With r2SCAN with HSE06 band edges, we obtain for a native magnesium interstitial (Mg<sub>i</sub>) in MgSn<sub>2</sub>O<sub>5</sub> (space group #63) (optimal growth conditions for forming the defect) (remark: further charges may be stable) a defect formation energy of the +2 charge state for E<sub>F</sub> at the valence band edge of -5.15 eV, a defect formation energy of the +1 charge state for E<sub>F</sub> at the valence band edge of -1.74 eV and a defect formation energy of the 0 charge state for E<sub>F</sub> at the valence band edge of 1.81 eV.